Simulation summary

Crystal; Symmetry; System; Method; Result
orthorhombic RbPSeS2; Immm, No. 71; T = 300 K; r2SCAN+rVV10; "median heat-carrier speed in the least thermally conductive direction 1.1 km/s; τ_median of heat carriers along the axis of smallest κ 8.0 ps"
rhombohedral HgGa4P4Se; R3m, No. 160; -; r²SCAN; "maximum e33 over all directions 0.38 C/m2; maximum d33 over all directions 4.3 pC/N; highest shear-mode piezoelectric charge coefficient 10.5 pC/N; absolute value of the hydrostatic piezoelectric charge coefficient 0.8 pC/N; maximum g33 over all directions 34.0 mV m/N; max. coupling kt² 0.8 %"
rhombohedral ScBr3; R-3, No. 148; hole-type charge carriers; r2SCAN with spin–orbit coupling; "Seebeck coefficient (1e+18 cm⁻³ doping, 900 K) 741 μV K⁻¹; Seebeck coefficient (1e+19 cm⁻³ doping, 900 K) 543 μV K⁻¹; Seebeck coefficient (1e+20 cm⁻³ doping, 900 K) 346 μV K⁻¹; Seebeck coefficient (1e+21 cm⁻³ doping, 900 K) 158 μV K⁻¹"
rhombohedral K2Zr(BO3)2; R-3m, No. 166; conduction electrons; r2SCAN with spin–orbit coupling; "Seebeck coefficient (1e+18 cm⁻³ doping, 900 K) -663 μV K⁻¹; Seebeck coefficient (1e+19 cm⁻³ doping, 900 K) -465 μV K⁻¹; Seebeck coefficient (1e+20 cm⁻³ doping, 900 K) -272 μV K⁻¹; Seebeck coefficient (1e+21 cm⁻³ doping, 900 K) -106 μV K⁻¹"